AgBaSn$_2$Zn (space group No. 119) by r2SCAN → imaginary part of the interband dielectric function at 3 eV 14, imaginary part of the interband dielectric function at 5 eV 5.9
CaIn$_9$Ir$_2$ (space group No. 191) by r2SCAN → imaginary part of the interband dielectric function at 0.5 eV 20, imaginary part of the interband dielectric function at 0.75 eV 23, imaginary part of the interband dielectric function at 1 eV 28, imaginary part of the interband dielectric function at 1.25 eV 34, imaginary part of the interband dielectric function at 1.5 eV 39, imaginary part of the interband dielectric function at 2 eV 33
CuP$_2$Y (space group No. 129) by r2SCAN → imaginary part of the interband dielectric function at 3 eV 12, imaginary part of the interband dielectric function at 5 eV 7.9
GePd$_3$Sr$_2$ (space group No. 166) by r2SCAN → imaginary part of the interband dielectric function at 3 eV 7.2, imaginary part of the interband dielectric function at 5 eV 5.9